Simulation summary

strontium gallium tantalate in C2/m by DD-r²SCANH with spin-orbit coupling -> computed band gap 6.6 eV
BaMg2(BO3)2 in Fddd by r²SCAN -> ΔHf -2.9 eV/atom
FeHfTa₄O₁₃ (iron hafnium tantalum oxide) in Amm2 by GGA-PBE -> largest atom-resolved magnetic moment 3.33 μ_B, saturation magnetisation μ_0M_s 0.00 T, absolute DOS spin polarization at EF 0.0 %, FM stabilisation energy against the most favourable competing order -27 meV per magnetic atom
NaCrGe2S6 in C2/c by GGA-PBE -> mass density 3.26 g/cm³, energy above the convex hull of competing phases 93 meV atom⁻¹, cohesive energy of the solid 3.60 eV/atom